First-principles data

Task: estimate the r2SCAN result for B2CSc in Pbam.
Answer: permittivity at 633 nm (ε1) 1.2 and permittivity at 633 nm (ε2) 9.0

Q: What does r²SCAN+rVV10 give for Ca4Sb2Te in I-42d?
A: The gap slope with pressure is -30.7 meV/GPa, the calculated gap slope with log volume is 1.30 eV, the calculated least direct gap slope with log volume is 1.39 eV and the hydrostatic bulk modulus is 42.4 GPa.

Task: estimate the r²SCAN+rVV10 result for CuP15 in P-1.
Answer: elastic constant (C44) 27.8 GPa, elastic constant (C55) 16.0 GPa, elastic constant (C66) 43.3 GPa, elastic constant (C14) -2.4 GPa, elastic constant (C15) -13.1 GPa and elastic constant (C16) 19.6 GPa

Task: estimate the r2SCAN result for Al2Pt2RhZnZr3 in Amm2.
Answer: shear modulus 53.5 GPa, Young's modulus 145 GPa, Poisson ratio 0.35, density 9.37 g/cm³, hydrostatic bulk modulus 161 GPa and universal anisotropy index 1.3